Simulation summary

With ωB97M-V//r²SCAN+rVV10 with a CCSD(T) cluster correction, we obtain for the ligand transfer F* + NbCl5 → Cl* + NbFCl4, which hands Cl to a top Si atom (originally bonded to 3 O and 1 F) on α-cristobalite SiO2(101) with 4.9 F per nm² (1.63 nm² cell) (remark: r2SCAN+rVV10 missed its lab check on barriers; a higher saddle may lie on the way) an activation barrier (from the adsorbed state) of 1.14 eV, a transition-state energy (relative to the separated reactants) of 0.69 eV, a reverse barrier (from the adsorbed products) of 0.75 eV and an overall barrier (largest rise from any state to a later one, desorption included) of 1.14 eV.